Calculations on Cu2HgPbS4 in No. 121 (at 2 GPa) with v2-sregTM yield an electronic DOS in a window of about ±0.2 eV centered on the Fermi energy of 0.231 states/eV per atom.

With DFT-r2SCAN, we obtain for Ga4AlN2As3 in No. 160 (-0.5% biaxial strain in the (0001) plane) an electronic DOS in a window of about ±0.2 eV centered on the Fermi energy of 0.093 states/eV per atom, a strain energy Es of 0.512 meV per atom and a mean in-plane stress (negative in compression) of -0.936 GPa.

With PBEsol+SOC, we obtain for Pd2AuZn3 in P4/mmm an electronic DOS in a window of about ±0.2 eV centered on the Fermi energy of 0.305 states/eV per atom.

Calculations on Pd3In in No. 221 (+1.6% uniaxial strain along [110], other dimensions held) with HSEsol yield an electronic DOS in a window of about ±0.2 eV centered on the Fermi energy of 0.511 states/eV per atom, a mean carrier speed at the Fermi energy of 5.085 10⁵ m/s, a strain energy Es of 2.961 meV per atom and a σ_uniaxial (tensile > 0) of 3.661 GPa.

Calculations on Sc3InO in Pmmm with MS2 yield an electronic DOS in a window of about ±0.2 eV centered on the Fermi energy of 0.547 states/eV per atom.

With DFT-HSE06, we obtain for V2CGe MAX phase (at 6 GPa) an electronic DOS in a window of about ±0.2 eV centered on the Fermi energy of 0.344 states/eV per atom.

With DFT (LDA), we obtain for Pt2CuAl in No. 139 an electronic DOS in a window of about ±0.2 eV centered on the Fermi energy of 0.239 states/eV per atom and a mean carrier speed at the Fermi energy of 9.663 10⁵ m/s.

With SCAN+rVV10, we obtain for Sc2RuCo3 in No. 166 an electronic DOS in a window of about ±0.2 eV centered on the Fermi energy of 0.756 states/eV per atom, a degree of spin polarisation around EF of -26.46 % and a highest spin moment of any atom of 1.523 μB.